Simulation summary

Formula & Space group & System & Theory & Conductivity mass with 10²¹ electrons per cm³ at 600 K [mₑ] & Complexity factor with 10²¹ electrons per cm³ at 600 K & Peak power factor with electrons at 600 K for 10 fs along the best axis [μW/(cm K²)] & Conductivity mass with 10²¹ holes per cm³ at 600 K [mₑ] & Complexity factor with 10²¹ holes per cm³ at 600 K & Peak power factor with holes at 600 K for 10 fs along the best axis [μW/(cm K²)] \\
\hline
Li3TlTiSe4 & R3m & temperature: 600, doping: 21 & r2SCAN meta-GGA & 2.73 & 1.6 & 33.2 & 3.39 & 1.9 & 44.6 \\